DFT results

Calculations on a (100)-oriented NiSr₂TeO₆ surface (Fm3̄m) (terminated by a half-occupied layer of Sr₂O₂, with NiTeO₄, Sr₂O₂ and NiTeO₄ beneath, from the bulk band edges) with HSE06 hybrid DFT yield a VBM depth below vacuum of 4.89 eV.
Calculations on the (001) surface of Ba3Ce2(CO3)5F2 (C2/m) (ending in F over Ba, from the bulk band edges) with HSE06 hybrid DFT yield a VBM depth below vacuum of 4.66 eV.
Calculations on a (010)-oriented Ti₂PtBa₄O₁₀ surface (Cmce) (BaO-terminated, with Ti beneath, from the bulk band edges) with r2SCAN meta-GGA yield a VBM depth below vacuum of 3.31 eV.
As measured, GaS (P63/mmc) has an ionisation energy of 6.5 eV. With r²SCAN+rVV10, we obtain for a (0001)-oriented β-GaS surface (P6₃/mmc) (S-terminated, with Ga beneath, from the bulk band edges) a VBM depth below vacuum of 5.78 eV.
Calculations on a (010)-oriented surface of iridarsenite (IrAs₂) (P2₁/c) (As-terminated, with Ir beneath, from the bulk band edges) with r2SCAN meta-GGA yield a VBM depth below vacuum of 5.60 eV.
Calculations on a (001)-oriented K₃Os(SO₂)(CN)₄·H₂O surface (P1̄) (terminated by 2 K, with 2 N beneath, from the bulk band edges) with HSE06 hybrid DFT yield a VBM depth below vacuum of 5.22 eV.
With r2SCAN meta-GGA, we obtain for a (001)-oriented ordered BeTe₀.₆Se₀.₄ surface (I4̄m2) (terminated by a half-occupied layer of Be, with Se, Be and Te beneath, from the bulk band edges) a VBM depth below vacuum of 5.39 eV.
Calculations on a (100)-oriented CsSCN surface (Pnma) (S-terminated, with C (out of CsC), N, Cs (out of CsC) and S beneath, from the bulk band edges) with r²SCAN+rVV10 yield a VBM depth below vacuum of 7.18 eV.
Calculations on a (110)-oriented pyrochlore Ru₂Gd₂O₇ surface (terminated by a half-occupied layer of O, with a half-occupied layer of GdRu, a half-occupied layer of O and GdRuO₃ beneath, from the bulk band edges) with r2SCAN meta-GGA yield a VBM depth below vacuum of 4.27 eV.
Experimentally, ZnS (phase not stated) has an ionisation energy of 7.5 eV (photothreshold). Calculations on a (112̄0)-oriented ZnS surface (P3m1) (ZnS-terminated, with ZnS beneath, from the bulk band edges) with r2SCAN meta-GGA yield a VBM depth below vacuum of 6.33 eV.
Calculations on a (011)-oriented MnSeO₃ surface (P2₁/c) (O-terminated, with Mn and SeO₂ beneath, from the bulk band edges) with r²SCAN+U yield a VBM depth below vacuum of 5.72 eV.
Calculations on a (0001)-oriented VGaO₃ surface (P6₃/mmc) (terminated by a half-occupied layer of GaO, with O beneath, from the bulk band edges) with r²SCAN+U yield a VBM depth below vacuum of 5.49 eV.
With HSE06 hybrid DFT, we obtain for the (001) surface of Ba2Mg2P3 (C2/m) (ending in P over Mg and Ba, from the bulk band edges) a VBM depth below vacuum of 4.73 eV.
Calculations on a (101̄2)-oriented MgCaBaF₆ surface (P3̄1c) (F-terminated, with 2 F beneath, from the bulk band edges) with r2SCAN meta-GGA yield a VBM depth below vacuum of 8.71 eV.
Calculations on a (100)-oriented Ge₂SiO₆ surface (C2/c) (terminated by a half-occupied layer of Ge₂O₂, with 2 O beneath, from the bulk band edges) with r2SCAN meta-GGA yield a VBM depth below vacuum of 7.99 eV.
With r²SCAN+rVV10, we obtain for a (101̄1)-oriented Sr₃Te₂Se surface (P3̄m1) (terminated by a half-occupied layer of Sr, with Te, Sr and Se beneath, from the bulk band edges) a VBM depth below vacuum of 4.29 eV.
Calculations on the (001) surface of DyCl3 (Cmcm) (ending in Cl over DyCl, from the bulk band edges) with r²SCAN+rVV10 (remark: 4f levels left out) yield a VBM depth below vacuum of 8.11 eV.
Calculations on a (110)-oriented ordered In₀.₇₅Al₀.₂₅P surface (P4̄3m) (InAlP₂-terminated, with P beneath, from the bulk band edges) with r2SCAN meta-GGA yield a VBM depth below vacuum of 5.63 eV.
With HSE06 hybrid DFT, we obtain for the (110) surface of Mg3HgTe4 (P-43m) (ending in Mg2Te2 over MgHgTe2, from the bulk band edges) a VBM depth below vacuum of 6.01 eV.
With r²SCAN+rVV10, we obtain for a (001)-oriented AlSr₂GeP surface (P2₁/m) (Sr-terminated, with Ge beneath, from the bulk band edges) a VBM depth below vacuum of 2.09 eV.
Calculations on a (110)-oriented FeN surface (F4̄3m) (FeN-terminated, with FeN beneath, from the bulk band edges) with r2SCAN meta-GGA yield a VBM depth below vacuum of 4.35 eV.
With r2SCAN meta-GGA, we obtain for a (111̄)-oriented VBiPbO₅ surface (C2/m) (Pb-terminated, with O beneath, from the bulk band edges) a VBM depth below vacuum of 5.67 eV.
With r2SCAN meta-GGA, we obtain for the (100) surface of GaAl3As4 (P-43m) (ending in Ga (out of GaAl) over 2 As, from the bulk band edges) a VBM depth below vacuum of 5.24 eV.
With r²SCAN+rVV10, we obtain for a (111̄)-oriented DyK₃As₂S₈ surface (C2/c) (terminated by a half-occupied layer of K, with K and S beneath, from the bulk band edges) (remark: 4f levels left out) a VBM depth below vacuum of 4.47 eV.